Computed values

r2SCAN gives Ti5Mn4Cu (P4/mmm) (remark: doubtful) an atomic volume of 14 Å3/atom. PBEsol predicts that monoclinic Sc4PtPd2Zn (C2/m) has an atomic volume of 18 Å3/atom. r2SCAN predicts that trigonal PtNi2Cu3 (P3m1) (remark: doubtful) has an atomic volume of 12 Å3/atom. EAM (force field) predicts that orthorhombic Ni6Cu5Al (Immm) has an atomic volume of 12 Å3/atom. r2SCAN predicts that cubic Zn2Si (Fm-3m) has an atomic volume of 17 Å3/atom. PET-OMat-S (machine-learned potential) gives monoclinic ordered Ta0.5Nb0.5As2 (P2/m) an atomic volume of 18 Å3/atom. r²SCAN+D3(BJ) predicts that B2TeSeS2 (P-1) has an atomic volume of 25 Å3/atom. MACE-MPA-0+D3(BJ) (machine-learned potential) gives Mg2BiSbN4 (Pmn21) (remark: doubtful: it relaxed to a cell whose proportions differ from the given one's by over 8%) an atomic volume of 15 Å3/atom. PBEsol gives monoclinic Co4Pt4Ni5Rh (Pm) an atomic volume of 12 Å3/atom. r2SCAN predicts that monoclinic LiAgLu2Te4 (P2/m) has an atomic volume of 28 Å3/atom. r²SCAN+SOC gives orthorhombic ZrTi5NbBi (Amm2) an atomic volume of 19 Å3/atom. PBEsol predicts that Zr3CoGe2 (Pnma) has an atomic volume of 18 Å3/atom.